First-principles data

When isolated Au adatom on an unsupported TiS3 monolayer is calculated with r²SCAN+rVV10 with spin–orbit coupling (remark: depends on the cell's size; a carrier spreads over the cell; the same atoms are lower as another defect; such values missed their lab check), the (+1/0) defect level above the top of the valence band is 0.20 eV, the (+1/0) defect level below the bottom of the conduction band is 0.31 eV and the defect level ε(+1/0) with respect to the vacuum level is -5.38 eV.
When H3PO4-mediated Sc–O bond scission in the Sc2O3 model cluster Sc(OH)2(H2O)-OSc(OH)2(H2O) in water (microsolvated by 3 extra waters, 1 mol/L etchant, metal binds the entering ligand first) is calculated with ωB97M-V/C-PCM//B3LYP-D4 (remark: this method missed its lab check; includes the metal's uptake of water; the metal may hold too few waters; forms with a further bridge, which can be much lower, were left out), the ΔG_TS1 relative to the sum of the isolated reactants (Sc–O bond making, T = 25 °C) is -123.7 kJ mol⁻¹, the Gibbs free energy of TS2 (Sc–O bond cleavage with H transfer) relative to the separated reactants at 25 °C is -129.9 kJ mol⁻¹ and the relative Gibbs energy of the post-reaction complex (25 °C, separated reactants as zero) is -131.2 kJ mol⁻¹.
We ran PBEsol on HSE06 geometries on a Ni_{La} center in hexagonal La2O3 (P-3m1, no. 164) (-2 charge state, S = 1/2, symmetry close to C1) and found that its total spin population on the La atoms is -0.01 electrons, its total spin population on the Ni atoms is 0.86 electrons and its total spin population on the O atoms is 0.15 electrons.
We ran RPBE on r²SCAN geometries on a Ni_{i} center in Ti2CN (I4_1/amd, no. 141) (atomically ordered alloy) (remark: not checked against measurements) and found that its dissolution energy of Ni, referenced to bulk Ni is 5.10 eV.
We ran DFT-HSE06 on a vanadium substitutional on aluminum in rhombohedral AlLaO3 (minimum-energy configuration at every charge state) (remark: rough, as the host's stress is far from linear; the supercell may bias an open shell's anisotropy; it may have changed its form; not checked against measurements) and found that its formation enthalpy change of the defect in charge state +1 with -2% equibiaxial strain in the (001) plane, Fermi energy at the valence-band edge is 156 meV.
We ran DD-r²SCAN on a nearest-neighbor N_{O}–N_{O} pair in cubic Sc2O3 (minimum-energy configuration at every charge state) (remark: not checked against measurements) and found that its Ω_rel for q = +3 with EF at the valence-band maximum is 11.5 Å3 and its relaxation volume of the defect with charge +3, electron chemical potential at the CBM is 15.4 Å3.
When In2O3 (Ia-3) at a substitutional P doping level of 1.9×10²¹/cm³ (6.25% of In positions) (neutral dopants periodically arranged on sites of symmetry 2 with 6-fold oxygen coordination, undoped lattice constants from r2SCAN, SOC omitted) is calculated with TASK on r²SCAN geometries (remark: not checked against measurements; the host is distorted throughout the cell; the Fermi level is uncertain), the penetration of the Fermi level into the conduction band is 2.128 eV.
When layered hexagonal phase of GaN with a gadolinium cation fraction of 33.3%, constrained to stay flat (+2% biaxial strain relative to the wurtzite phase's (0001) plane, one Ga32Gd16N48 SQS cell) is calculated with HSE06 on r²SCAN+rVV10 geometries (remark: not checked against measurements), the total energy difference with respect to the wurtzite-phase film is 288.6 meV per formula unit.